First-principles data

1. monoclinic AuO₃Sb (space group #12), at 600 K: r2SCAN median free path of the heat carriers 24 nm, median phonon group velocity (heat-carrying modes) 2.4 km/s, median τph (heat carriers) 11 ps
2. orthoferrite SmFeO₃, at 600 K: r²SCAN+U median free path of the heat carriers 24 nm, median phonon group velocity (heat-carrying modes) 3.0 km/s, median τph (heat carriers) 6.8 ps
3. tetragonal AgO₈Te₂Y (space group #82), at 600 K: r2SCAN median free path of the heat carriers 5.8 nm, median phonon group velocity (heat-carrying modes) 2.2 km/s, median τph (heat carriers) 2.3 ps
4. rhombohedral AlBi₂NiO₆ (space group #146), at 300 K: r²SCAN+U median free path of the heat carriers 58 nm, median phonon group velocity (heat-carrying modes) 2.5 km/s, median τph (heat carriers) 21 ps
5. monoclinic PbSe (lead(II) selenide) (space group #8), at 300 K: r²SCAN+rVV10 median free path of the heat carriers 12 nm, median phonon group velocity (heat-carrying modes) 1.2 km/s, median τph (heat carriers) 9.1 ps
6. PdGaCrO6 (space group P42nm), at 300 K: r2SCAN median free path of the heat carriers 68 nm, median phonon group velocity (heat-carrying modes) 4.3 km/s, median τph (heat carriers) 15 ps
7. triclinic Ac₂BiIrO₈ (space group #2), at 600 K: r2SCAN median free path of the heat carriers 21 nm, median phonon group velocity (heat-carrying modes) 2.2 km/s, median τph (heat carriers) 8.4 ps
8. monoclinic BNOSr (space group #14), at 600 K: r2SCAN median free path of the heat carriers 8.9 nm, median phonon group velocity (heat-carrying modes) 2.7 km/s, median τph (heat carriers) 3.2 ps
9. 1T-CCl₂Gd₂, at 300 K: r²SCAN+rVV10 median free path of the heat carriers 43 nm, median phonon group velocity (heat-carrying modes) 2.3 km/s, median τph (heat carriers) 13 ps
10. rhombohedral Ca₆N₂Se₃ (space group #167), at 600 K: r2SCAN median free path of the heat carriers 11 nm, median phonon group velocity (heat-carrying modes) 3.0 km/s, median τph (heat carriers) 3.2 ps
11. monoclinic wolframite-type copper(II) tungstate, at 600 K: r2SCAN median free path of the heat carriers 9.8 nm, median phonon group velocity (heat-carrying modes) 2.6 km/s, median τph (heat carriers) 3.6 ps
12. triclinic NaO₆Si₂Ti (space group #2), at 600 K: r²SCAN+U median free path of the heat carriers 6.2 nm, median phonon group velocity (heat-carrying modes) 3.6 km/s, median τph (heat carriers) 1.8 ps
13. ScIn(BO3)2 (space group R-3), at 600 K: r2SCAN median free path of the heat carriers 24 nm, median phonon group velocity (heat-carrying modes) 3.7 km/s, median τph (heat carriers) 5.1 ps
14. β-MnO2 (space group P42/mnm), at 600 K: r²SCAN+U median free path of the heat carriers 25 nm, median phonon group velocity (heat-carrying modes) 4.8 km/s, median τph (heat carriers) 4.8 ps
15. SrNiC2 (space group Amm2), at 600 K: r2SCAN median free path of the heat carriers 20 nm, median phonon group velocity (heat-carrying modes) 3.2 km/s, median τph (heat carriers) 6.4 ps
16. orthorhombic AsCaMgPSr (space group #36), at 300 K: r²SCAN+rVV10 median free path of the heat carriers 37 nm, median phonon group velocity (heat-carrying modes) 2.7 km/s, median τph (heat carriers) 11 ps
17. trigonal GeO₆SeSr (space group #149), at 300 K: r2SCAN median free path of the heat carriers 33 nm, median phonon group velocity (heat-carrying modes) 3.5 km/s, median τph (heat carriers) 11 ps
18. cubic Mg₂C (dimagnesium carbide) (space group #225), at 600 K: r2SCAN median free path of the heat carriers 7.6 nm, median phonon group velocity (heat-carrying modes) 6.8 km/s, median τph (heat carriers) 1.1 ps
19. AlSbO3 (space group R-3), at 300 K: r²SCAN+rVV10 median free path of the heat carriers 230 nm, median phonon group velocity (heat-carrying modes) 3.5 km/s, median τph (heat carriers) 49 ps
20. HfSnO4 (space group I-4m2), at 600 K: r2SCAN median free path of the heat carriers 21 nm, median phonon group velocity (heat-carrying modes) 2.9 km/s, median τph (heat carriers) 6.5 ps
21. cubic Co₂O₇Pt₂ (space group #227), at 600 K: r²SCAN+U median free path of the heat carriers 15 nm, median phonon group velocity (heat-carrying modes) 3.2 km/s, median τph (heat carriers) 4.3 ps
22. Ti5Si4 (space group P41212), at 300 K: r2SCAN median free path of the heat carriers 54 nm, median phonon group velocity (heat-carrying modes) 4.5 km/s, median τph (heat carriers) 12 ps
23. monoclinic GeSeTe (space group #11), at 600 K: r²SCAN+rVV10 median free path of the heat carriers 6.3 nm, median phonon group velocity (heat-carrying modes) 1.5 km/s, median τph (heat carriers) 3.6 ps
24. monoclinic Br₄C₆NaO₂ (space group #14), at 300 K: r²SCAN+rVV10 median free path of the heat carriers 5.2 nm, median phonon group velocity (heat-carrying modes) 1.4 km/s, median τph (heat carriers) 4.0 ps
25. trigonal CoH₆K₂Li (space group #164), at 300 K: r2SCAN median free path of the heat carriers 26 nm, median phonon group velocity (heat-carrying modes) 3.3 km/s, median τph (heat carriers) 8.7 ps
26. BaCo2Si2O7 (space group C2/c), at 300 K: r²SCAN+U median free path of the heat carriers 30 nm, median phonon group velocity (heat-carrying modes) 2.6 km/s, median τph (heat carriers) 10 ps
27. orthorhombic Ca₂N₄SrW (space group #31), at 600 K: r2SCAN median free path of the heat carriers 22 nm, median phonon group velocity (heat-carrying modes) 2.6 km/s, median τph (heat carriers) 8.1 ps
28. monoclinic Cd₂Te₃Zn (space group #9), at 300 K: r²SCAN+rVV10 median free path of the heat carriers 170 nm, median phonon group velocity (heat-carrying modes) 1.7 km/s, median τph (heat carriers) 92 ps
29. monoclinic AgCuIn₂Se₂Te₂ (space group #5), at 300 K: r²SCAN+rVV10 median free path of the heat carriers 72 nm, median phonon group velocity (heat-carrying modes) 1.7 km/s, median τph (heat carriers) 42 ps
30. monoclinic F₇FeSr₂ (space group #14), at 300 K: r²SCAN+U median free path of the heat carriers 16 nm, median phonon group velocity (heat-carrying modes) 2.7 km/s, median τph (heat carriers) 4.2 ps
31. monoclinic Lu₂O₄ (space group #12), at 300 K: r2SCAN median free path of the heat carriers 69 nm, median phonon group velocity (heat-carrying modes) 2.7 km/s, median τph (heat carriers) 23 ps
32. orthorhombic O₅Sc₂Ti (space group #36), at 600 K: r2SCAN median free path of the heat carriers 21 nm, median phonon group velocity (heat-carrying modes) 4.2 km/s, median τph (heat carriers) 3.7 ps